r²SCAN predicts that potassium tellurite in P-3 has an energy gain on self-trapping of an excess electron of 0.63 eV, an electron polaron level below the CBM of 1.70 eV and an energy level below the CBM of an electron self-trapped on Te of 1.70 eV.
r²SCAN gives Lu3AlO6 in Cmc21 an energy gain on self-trapping of an excess electron of 0.32 eV, an electron polaron level below the CBM of 2.02 eV and an energy level below the CBM of an electron self-trapped on Lu of 2.02 eV.
r²SCAN predicts that orthorhombic strontium stannate in Pnma (remark: no self-trapped carrier was found) has an energy gain on self-trapping of an excess electron of 0.00 eV.
r²SCAN predicts that bismuth metasilicate in Cmc21 (remark: no self-trapped carrier was found) has an energy gain on self-trapping of an excess electron of 0.00 eV.
r²SCAN predicts that NaBi5O8 in P-1 (remark: no self-trapped carrier was found) has an energy gain on self-trapping of an excess electron of 0.00 eV.
r²SCAN predicts that orthorhombic calcium titanate (remark: no self-trapped carrier was found) has an energy gain on self-trapping of an excess electron of 0.00 eV.
r²SCAN predicts that Lu2(HPO3)3 in Pnma has an energy gain on self-trapping of an excess electron of 1.97 eV and an electron polaron level below the CBM of 5.16 eV.
r²SCAN gives ordered Ta0.5Nb0.5ON in C2/m (remark: no self-trapped carrier was found) an energy gain on self-trapping of an excess electron of 0.00 eV and a self-trapping energy E_ST of an electron polaron on a metal or metalloid atom of 0.00 eV.
r²SCAN predicts that Ba2LaBiO6 in C2/m has an energy gain on self-trapping of an excess electron of 0.39 eV, an electron polaron level below the CBM of 1.38 eV and an energy level below the CBM of an electron self-trapped on Bi of 1.38 eV.
r²SCAN predicts that mercury(II) molybdate in C2/c (remark: no self-trapped carrier was found) has an energy gain on self-trapping of an excess electron of 0.00 eV and a self-trapping energy E_ST of an electron polaron on a metal or metalloid atom of 0.00 eV.
r²SCAN gives YVO4 in I41/amd an energy gain on self-trapping of an excess electron of 0.39 eV, an electron polaron level below the CBM of 1.28 eV and a self-trapping energy E_ST of an electron polaron on a metal or metalloid atom of 0.39 eV.
r²SCAN gives BiInTa2O8 in P2/c an energy gain on self-trapping of an excess electron of 0.16 eV, an electron polaron level below the CBM of 0.74 eV and an energy level below the CBM of an electron self-trapped on Ta of 0.74 eV.
r²SCAN gives NaInGe2O6 pyroxene (remark: no self-trapped carrier was found) an energy gain on self-trapping of an excess electron of 0.00 eV.
r²SCAN predicts that MgZrO3 in R-3 has an energy gain on self-trapping of an excess electron of 0.71 eV, an electron polaron level below the CBM of 1.94 eV and a self-trapping energy E_ST of an electron polaron on a metal or metalloid atom of 0.71 eV.
r²SCAN gives Ba3Y(BO3)3 in R-3 an energy gain on self-trapping of an excess electron of 0.80 eV and an electron polaron level below the CBM of 2.72 eV.
r²SCAN gives LiNbO3-type zinc metatitanate in R3c an energy gain on self-trapping of an excess electron of 0.45 eV, an electron polaron level below the CBM of 1.20 eV and a self-trapping energy E_ST of an electron polaron on a metal or metalloid atom of 0.45 eV.
r²SCAN predicts that ordered Sn0.5Ge0.5O2 in Cmmm (remark: no self-trapped carrier was found) has an energy gain on self-trapping of an excess electron of 0.00 eV and a self-trapping energy E_ST of an electron polaron on a metal or metalloid atom of 0.00 eV.
r²SCAN predicts that Sr4SnO6 in R-3c (remark: no self-trapped carrier was found) has an energy gain on self-trapping of an excess electron of 0.00 eV.